Q: What does r2SCAN+rVV10 give for MgIrSbS3 (P2_1)?
A: The bulk modulus K is 103 GPa.

Q: What does r²SCAN give for Ti4Ta5O (Immm)?
A: The bulk modulus K is 164 GPa.

Q: What does r2SCAN+rVV10 give for ZnGa2SnAs4 (I-4)?
A: The bulk modulus K is 70 GPa.

Q: What does r²SCAN give for Y2GaRuO6 (P2_1/c)?
A: The bulk modulus K is 206 GPa.